Computed values

## CsCrVCl$_6$ in P312, trigonal
PBEsol results
lowest optical phonon at the zone centre (negative if imaginary): 44.16 cm⁻¹

## Sr3Zn2Sn4 in C2/m
PET-MAD-S 1.6 (machine-learned potential) results
lowest optical phonon at the zone centre (negative if imaginary): 32.15 cm⁻¹

## FePd$_6$Zn$_5$ in C2/m, monoclinic
PET-OMat-S (machine-learned potential) results
lowest optical phonon at the zone centre (negative if imaginary): 52.95 cm⁻¹

## Ti$_2$WRu in P4/mmm, tetragonal
MACE-MPA-0 (machine-learned potential) results
lowest optical phonon at the zone centre (negative if imaginary): 116.9 cm⁻¹

## Ti$_6$Bi$_2$N in P$\bar{3}$m1, trigonal
PET-OMAD-S (machine-learned potential) results
lowest optical phonon at the zone centre (negative if imaginary): 83.14 cm⁻¹

## Pd4Ag5 in I4/mmm
PBEsol results
lowest optical phonon at the zone centre (negative if imaginary): 109.5 cm⁻¹

## Pt$_2$Ag$_3$ in R$\bar{3}$m, rhombohedral
PBEsol results
lowest optical phonon at the zone centre (negative if imaginary): 36.88 cm⁻¹

## SrW2O6 in C2/m
LDA results
lowest optical phonon at the zone centre (negative if imaginary): 112.2 cm⁻¹

## SrPdRuGe$_2$ in I$\bar{4}$m2, tetragonal
PET-MAD-S 1.6 (machine-learned potential) results
lowest optical phonon at the zone centre (negative if imaginary): 120.3 cm⁻¹

## SrIr2In2 in P4/nmm
PET-MAD-S 1.6 (machine-learned potential) results
lowest optical phonon at the zone centre (negative if imaginary): -49.40 cm⁻¹

## VNi in P4/mmm, tetragonal
PET-OMat-S (machine-learned potential) results
lowest optical phonon at the zone centre (negative if imaginary): 202.2 cm⁻¹

## Ca$_4$Al$_2$N in I4$_1$/amd, tetragonal
PBEsol results
lowest optical phonon at the zone centre (negative if imaginary): 76.99 cm⁻¹

## MoFePtNi in I$\bar{4}$m2, tetragonal
EAM (force field) results
lowest optical phonon at the zone centre (negative if imaginary): 132.6 cm⁻¹

## CsRbOsO4 in I-4
SevenNet-0+D3(BJ) (machine-learned potential) results
remark: doubtful: it relaxed to a cell whose proportions differ from the given one's by over 8%
lowest optical phonon at the zone centre (negative if imaginary): -32.50 cm⁻¹

## Y$_2$Cu$_2$Ga in Immm, orthorhombic
PBEsol results
lowest optical phonon at the zone centre (negative if imaginary): 109.0 cm⁻¹

## Rh$_2$ZnGe in P4/mmm, tetragonal
SevenNet-l3i5 (machine-learned potential) results
lowest optical phonon at the zone centre (negative if imaginary): 52.48 cm⁻¹

## Pb2Sn2HgS5 in Cm
PET-OMAD-S (machine-learned potential) results
lowest optical phonon at the zone centre (negative if imaginary): 21.67 cm⁻¹

## Cu$_2$SnCl$_6$ in R$\bar{3}$, rhombohedral
vdW-DF-cx results
lowest optical phonon at the zone centre (negative if imaginary): 30.65 cm⁻¹

## ordered K$_{0.5}$Li$_{0.5}$CuCl$_2$ in I222, orthorhombic
PBEsol results
lowest optical phonon at the zone centre (negative if imaginary): 40.51 cm⁻¹

## Ga2Ti2O7 in P21/c
MACE-MPA-0 (machine-learned potential) results
lowest optical phonon at the zone centre (negative if imaginary): 53.65 cm⁻¹

## Au$_7$Ag$_6$ in R$\bar{3}$m, rhombohedral
PBEsol results
lowest optical phonon at the zone centre (negative if imaginary): 11.68 cm⁻¹

## MgY$_2$S$_3$ in P$\bar{3}$m1, trigonal
PBEsol results
lowest optical phonon at the zone centre (negative if imaginary): 124.6 cm⁻¹

## ordered Mg$_{1.5}$Zn$_{0.5}$In in P4/mmm, tetragonal
PBEsol results
lowest optical phonon at the zone centre (negative if imaginary): 38.32 cm⁻¹

## Mg6Y2Zr in P6/mmm
PBEsol results
lowest optical phonon at the zone centre (negative if imaginary): 79.77 cm⁻¹

## Na$_2$CrO$_4$ in I$\bar{4}$2m, tetragonal
PET-OMat-S (machine-learned potential) results
lowest optical phonon at the zone centre (negative if imaginary): 88.25 cm⁻¹

## CaNiCN in P4/nmm
MACE-MPA-0 (machine-learned potential) results
lowest optical phonon at the zone centre (negative if imaginary): 120.4 cm⁻¹

## MgLaNi$_2$Ga$_2$ in P$\bar{3}$m1, trigonal
PBEsol results
lowest optical phonon at the zone centre (negative if imaginary): 82.85 cm⁻¹

## VIrCuGa in F$\bar{4}$3m, cubic
r2SCAN results
lowest optical phonon at the zone centre (negative if imaginary): 109.0 cm⁻¹

## Ga5NP3As in R3m
PET-OMAD-S+D3(BJ) (machine-learned potential) results
lowest optical phonon at the zone centre (negative if imaginary): 46.30 cm⁻¹

## YScGa in P4/nmm
PBEsol results
lowest optical phonon at the zone centre (negative if imaginary): 32.05 cm⁻¹

## Ta$_2$Mo$_3$ in R$\bar{3}$m, rhombohedral
PBEsol results
lowest optical phonon at the zone centre (negative if imaginary): 154.8 cm⁻¹

## Ta$_5$Mo in Cmmm, orthorhombic
EAM (force field) results
lowest optical phonon at the zone centre (negative if imaginary): 69.76 cm⁻¹